Computed values

PBEsol+D3(BJ) predicts that NaKS (space group P4/nmm, tetragonal) has a formation energy of -1.0 eV per atom.
DFT (PBEsol) predicts that CuAl2PSe2 (space group I-4m2) has a formation energy of -0.6 eV per atom.
vdW-DF3-opt2 gives Hf2MoAu (space group P4/mmm, tetragonal) a formation energy of -0.4 eV per atom.
r2SCAN meta-GGA gives Zr2Ru3Si (space group R-3m) a formation energy of -0.6 eV per atom.
DFT (PBEsol) predicts that LiMg3Sc4Pt4 (space group P-1, triclinic) has a formation energy of -0.9 eV per atom.
BLYP+D3(BJ) gives SrCaNCl (space group R3m, rhombohedral) a formation energy of -2.2 eV per atom.
RPA@r2SCAN gives NbCr3 (space group Immm, orthorhombic) a formation energy of 0.1 eV per atom.
vdW-DF3-opt1 gives KPS3 (space group Immm, orthorhombic) a formation energy of -0.8 eV per atom.
HSE06 hybrid DFT predicts that Ge2Si (space group P3m1, trigonal) (remark: doubtful: it includes the strain energy of another functional's geometry) has a formation energy of 0.0 eV per atom.
PET-OMAD-S (machine-learned potential) gives MgAl2Se4 (space group I-42m, tetragonal) a formation energy of -0.9 eV per atom.
BEEF-vdW gives CaLi2InS4 (space group I-42m, tetragonal) a formation energy of -1.1 eV per atom.
revTPSS predicts that LuAl2N3 (space group Imm2, orthorhombic) (remark: doubtful: it includes the strain energy of another functional's geometry) has a formation energy of -1.4 eV per atom.
PET-OMat-S (machine-learned potential) predicts that ordered AgBr0.75I0.25 (space group I-42m, tetragonal) has a formation energy of -0.4 eV per atom.
r2SCAN meta-GGA predicts that Ni2CuSi (space group I4/mmm, tetragonal) has a formation energy of -0.3 eV per atom.
DFT (PBEsol) predicts that Y2RuTe (space group R-3m, rhombohedral) has a formation energy of -0.6 eV per atom.
BEEF-vdW gives B-Ta2O5 (space group C2/c, monoclinic) a formation energy of -2.9 eV per atom. When Ta2O5 (phase not stated) is measured, the formation enthalpy is -2060 kJ/mol.
r2SCAN+SOC predicts that Ta2ZrSi2C5 (space group P3m1) has a formation energy of -0.1 eV per atom.
AM05 gives YRuPdSi2 (space group I-4m2, tetragonal) a formation energy of -1.0 eV per atom.
r2SCAN+D3(BJ) predicts that ordered CdS0.4Se0.4Te0.2 (space group I-4m2, tetragonal) has a formation energy of -0.7 eV per atom.
PET-OMat-S+D3(BJ) (machine-learned potential) predicts that CuIn2SbSe2 (space group I-4m2) has a formation energy of -0.2 eV per atom.
optB88-vdW gives Ti2Tl (space group I4/mmm) a formation energy of 0.0 eV per atom.
DFT-LDA gives ordered TiS1.25Te0.75 (space group P3m1, trigonal) a formation energy of -1.2 eV per atom.
PBEsol+D3(BJ) predicts that In4Al2NAs5 (space group Pm, monoclinic) (remark: doubtful: it includes the strain energy of another functional's geometry) has a formation energy of -0.1 eV per atom.
MACE-MPA-0 (machine-learned potential) predicts that Zr6AlC (space group R-3, rhombohedral) has a formation energy of -0.3 eV per atom.